First-principles data

Q: What does hybrid DFT (HSE06) give for the lithium lanthanum platinum oxide LiLaPt₂O₆ in No. 31 (wavelength: 193)?
A: The refractive index n at 193 nm from the HSE06 band structure is 1.75 and the Δn at 193 nm (HSE06 bands) is 0.143.

Q: What does hybrid DFT (HSE06) give for ordered Zr₀.₇₅Ti₀.₂₅OS in No. 99 (wavelength: 193)?
A: The refractive index n at 193 nm from the HSE06 band structure is 2.62 and the Δn at 193 nm (HSE06 bands) is 0.273.

Q: What does hybrid DFT (HSE06) give for LuBi3O6 in R-3 (wavelength: 193)?
A: The refractive index n at 193 nm from the HSE06 band structure is 2.36 and the Δn at 193 nm (HSE06 bands) is 0.204.

Q: What does hybrid DFT (HSE06) give for the copper niobium oxide CuNbO₃ in No. 167 (wavelength: 193)?
A: The refractive index n at 193 nm from the HSE06 band structure is 2.58 and the Δn at 193 nm (HSE06 bands) is 0.079.

Q: What does hybrid DFT (HSE06) give for CaLaCoPtO₆ in No. 7 (wavelength: 193)?
A: The refractive index n at 193 nm from the HSE06 band structure is 2.16 and the Δn at 193 nm (HSE06 bands) is 0.098.

Q: What does hybrid DFT (HSE06) give for Ba₃Mg₂As₂F₄ in No. 139 (wavelength: 193)?
A: The refractive index n at 193 nm from the HSE06 band structure is 1.06 and the Δn at 193 nm (HSE06 bands) is 0.425.

Q: What does hybrid DFT (HSE06) give for MgMo2S4 in P-1 (wavelength: 193)?
A: The refractive index n at 193 nm from the HSE06 band structure is 2.59 and the Δn at 193 nm (HSE06 bands) is 1.133.

Q: What does hybrid DFT (HSE06) give for the bismuth chromium rhodium oxide Bi₂CrRhO₆ in No. 146 (wavelength: 193)?
A: The refractive index n at 193 nm from the HSE06 band structure is 2.82 and the Δn at 193 nm (HSE06 bands) is 0.034.